When C12H16MoO7P (P-1) is calculated with r2SCAN + SOC, the SOC-corrected r2SCAN band gap is 2.45 eV.
When ordered Mg0.75Zn0.25Te (No. 215) is calculated with r2SCAN+rVV10, the theoretical V(∂E_g^dir/∂V) is -2.80 eV and the bulk modulus −V(∂P/∂V) is 41.5 GPa.
We ran r2SCAN meta-GGA on LiTaO3 (No. 198) and found that its electron effective mass for density of states calculations is 7.1 m_0, its N_c at 300 K is 4.7e+20 per cm³, its splitting between the lowest and second-lowest conduction bands is 0.00 eV, its m_h is 3.5 m_0, its valence band DOS mass is 14 m_0 and its valence band effective density of states N_v at 300 K is 1.3e+21 per cm³.
We ran r2SCAN meta-GGA on Y2NiIn8 (No. 123) and found that its spectral width of the indefinite-permittivity range is 0.00 eV and its average interband contribution to Im(ε) in the 800–2500 nm range is 43.
We ran r2SCAN+rVV10 shifted to the HSE06 gap on (NH4)2ReF6 (P-3m1) and found that its direct absorption onset at α = 1 μm⁻¹ is 4.21 eV, its theoretical absorption edge offset above E_g is 0.07 eV, its direct absorption onset at α = 10 μm⁻¹ is 8.21 eV, its direct contribution to the absorption coefficient at 589 nm is 0.00 per μm and its η_max of an ideal 0.5 μm thick solar cell (direct transitions only) is 0.0 %.
We ran r2SCAN+rVV10 on SrCuAgSb2 (No. 119) and found that its theoretical E_g (with SOC) is 0.00 eV.
When V3Fe4 (R-3) is calculated with r2SCAN meta-GGA, the distance between the nearest vanadium and iron atoms is 2.51 Å and the first-neighbor distance r(Fe–Fe) is 2.53 Å.
When C8H20S2Si2 (No. 2) is calculated with r2SCAN+rVV10, the elastic stiffness C44 is 10.0 GPa, the elastic stiffness C55 is 3.7 GPa, the elastic stiffness C66 is 2.5 GPa, the elastic stiffness C14 is 1.1 GPa, the elastic stiffness C15 is 0.8 GPa and the elastic stiffness C16 is 0.5 GPa.